an M-phase (P21/c) ZrO2 (001) film with 6 layers of metal ions and vacuum on both sides (2×1 surface cell, unpassivated surfaces, 1 Nb_Zr and 1 N_O co-doping per 54 Å² supercell, dopants in the first (outermost) cation layer) was studied in r2SCAN on r2SCAN+rVV10 geometries (remark: the same calculation in r2SCAN+rVV10 missed its lab check), where its Nb segregation energy relative to the central layer of the film, negative for favorable segregation equals -0.728 eV per Nb.